Calculated properties

compound, case, theory, remark, result
gaseous Pt(NH2)(acac), name: (acetylacetonato)(amido)platinum, binary-encounter-Bethe (BEB) theory on Hartree-Fock orbitals with an ωB97M-V threshold, not checked against measurements, total ionization cross section at an incident electron energy of 8 eV 0.0171 Å²; total ionization cross section at an incident electron energy of 10 eV 0.459 Å²; total ionization cross section at an incident electron energy of 12 eV 1.33 Å²; total ionization cross section at an incident electron energy of 15 eV 3.23 Å²; total ionization cross section at an incident electron energy of 20 eV 7.47 Å²; total ionization cross section at an incident electron energy of 30 eV 14.3 Å²
H diffusion along the coincidence interface of Ru(0001) with N-terminated wurtzite AlN(000-1), "4:3 heterointerface supercell, azimuthal angle 30°, misfit strain of 0.5% and 0.5% accommodated in AlN", r²SCAN, this method missed its lab check; an idealized interface, "Q along [2-1-10] (formation + migration) 0.54 eV; Q along [01-10] (formation + migration) 0.54 eV; activation energy in the easiest direction minus the bulk value 0.02 eV; Qgb,min − Q_bulk + E_seg -0.05 eV"
aqueous reaction in which F⁻ breaks the Ge-Ge bond of the Ge model cluster Ge(GeH3)(OH)2-GeH3, "associative attack at 1 molar etchant, with 4 more water molecules included explicitly", ωB97M-V/SMD//B3LYP-D4, this method missed its lab check, "electronic energy change on forming the reactant complex from the isolated reactants -51.3 kJ mol⁻¹; Eel(TS1, Ge-F formation) − Eel(separated reactants) -28.7 kJ mol⁻¹; Eel(INT1, adduct) − Eel(separated reactants) -35.7 kJ mol⁻¹; electronic energy of TS2 (Ge–Ge bond cleavage) relative to separated reactants 31.1 kJ mol⁻¹; relative electronic energy of the second intermediate (bond cleaved, new group at the center, separated reactants set to zero) 28.0 kJ mol⁻¹; TS3 electronic energy (H transfer, vs. free reactants) 60.3 kJ mol⁻¹"
O_ad on acac/Mo(110) with an acac areal density of 2.3 nm⁻², "1.75 nm² cell, acac: acetylacetonate", optB88-vdW//rev-vdW-DF2, the same calculation in rev-vdW-DF2 missed its lab check on clean surfaces; the layer has a lower arrangement that the search missed, formation energy w.r.t. H2O(g) + H2(g) -1.75 eV
hydroxylated α-Al2O3(0001) slab carrying 15.3 bridging OH groups per square nanometer of surface, "N atom (in C4H13AlNO; bonded to 3 C and Al) of the adsorbed product of the step O-AlH2(NEtMe2)* + H2O → O-AlH(OH)(NEtMe2)* + H2 (earlier: AlH3(NEtMe2) binds at O-H and loses H as H2), adsorbate coverage of 0.73 per nm²", r2SCAN on r2SCAN+rVV10 geometries, the product may have lower forms, "ground-state Bader charge of N -1.17 e; atoms-in-molecules (AIM) charge on N with the core vacancy present and its charge counted -1.17 e; screening electrons gained by the adsorbate with the core hole (Bader count, which overstates charge transfer) 0.10"
"Si0.5Ge0.5(100), with OH on each dimer's Si and H on its Ge, on alternate sides of the row", "band of the bend of OH bonded to Si (mixed with the Si-O stretch of OH bonded to Si; motion of the slab's own bonds; one mode per cell) at the reacting site before the step O-H* + SiMe3(NMe2) → O-SiMe3* + HNMe2, 1.2 nm² cell", PBEsol, one random arrangement of the alloy, harmonic frequency ω 858 cm⁻¹
a-Sc2O3, "one triplet O2 molecule, energetically preferred site in one glass model, centered 2.09 Å from the nearest atom of the unperturbed network, closest approach O–O at 2.22 Å", rev-vdW-DF2 on r2SCAN+rVV10 geometries, "not checked against measurements; a learned potential made the glass; the search can miss sites where the gas takes an electron or reacts; the gas is partly an ion, which semilocal DFT favours; some of the gas's spin passes to the glass", "insertion energy (from the gas phase, negative when bound) 1.34 eV"
Zn2SnO4 (P4122) doped with 1.5×10^21 cm^-3 Ce on Zn sites (6.25% substitution), "periodic array of neutral dopants, site beside 4 O, at the undoped r2SCAN lattice, a competing form, moved to the site beside 6 O, site symmetry 2", r²SCAN, not checked against measurements, energy relative to the favored configuration with site symmetry 2 0.85 eV; interatomic distance from Ce averaged over its first nearest neighbors (1NN) 2.326 Å; min. NN distance of Ce 2.229 Å; maximum Ce–ligand bond length 2.433 Å; off-centre displacement of cerium 0.23 Å; magnetic moment per impurity atom 0.94 μB